Calculations on NbFe4Au (F-43m) with r2SCAN+rVV10 yield a magnetic moment of 1.42 Bohr magnetons per atom.
Calculations on cubic CrN (100)/cubic MgAl2O4 (100) with r2SCAN+rVV10 yield a minimum distance across the interface d_min of 1.92 Å.
With r2SCAN+rVV10, we obtain for scheelite-type ZrGeO4 (001)/cubic BAs (110), fit 2 a work of separation of 1.41 J/m², a minimum distance across the interface d_min of 1.39 Å and a potential step due to the interface dipole of -0.489 eV.
Calculations on orthorhombic CaTiO3 (100)/cubic SrTiO3 (110), fit 3 with r2SCAN+rVV10 yield a work of separation of 2.75 J/m², a minimum distance across the interface d_min of 1.95 Å and a potential step due to the interface dipole of -0.0195 eV.
Calculations on tetragonal Ba4As2O (101) on rhombohedral InF3 (0001) with r2SCAN+rVV10 with HSE06 band edges yield a valence band discontinuity ΔE_v (positive if higher in Ba4As2O) of 6.20 eV and a conduction band discontinuity ΔE_c (positive if higher in Ba4As2O) of 0.893 eV.
With r2SCAN+rVV10, we obtain for hexagonal LiPd (0001)/α-Pa (110) a work of separation of 3.75 J/m², a minimum distance across the interface d_min of 2.65 Å and a contact potential of 1.61 eV.
With r2SCAN+rVV10, we obtain for fcc Rh (111)/cubic Ir (111) a work of separation of 5.72 J/m², a minimum distance across the interface d_min of 2.68 Å and a contact potential of -0.425 eV.
Calculations on Pm-3m CsCl(110) on P-4m2 HgCdTe2(100) [zincblende (110)] with r2SCAN+rVV10 yield a work of separation of 0.216 J/m², a minimum distance across the interface d_min of 2.62 Å and a potential step due to the interface dipole of -1.26 eV.
With r2SCAN+rVV10 with HSE06 band edges, we obtain for P21/m In6S7(001) on P3121 GeO2(01-11), fit 2 a valence band discontinuity ΔE_v (positive if higher in In6S7) of 4.14 eV and a conduction band discontinuity ΔE_c (positive if higher in In6S7) of -0.588 eV.
Calculations on orthorhombic Si2N2O (110) on rhombohedral CdCN2 (01-12) with r2SCAN+rVV10 with HSE06 band edges yield a valence band discontinuity ΔE_v (positive if higher in Si2N2O) of -0.548 eV and a conduction band discontinuity ΔE_c (positive if higher in Si2N2O) of 2.51 eV.
Calculations on ε-Cu15Si4 (110)/hexagonal Zr5Ge3 (10-10) with r2SCAN+rVV10 yield a work of separation of 3.52 J/m², a minimum distance across the interface d_min of 2.32 Å and a contact potential of 0.913 eV.
Calculations on a hexagonal Re (10-10)/monoclinic SrAl4O7 (100) stack with r2SCAN+rVV10 with HSE06 band edges (remark: this method failed a lab check: a barrier's change between two metals on one substrate) yield a barrier height Φ_Bn of 1.53 eV and a barrier height Φ_Bp of 4.06 eV.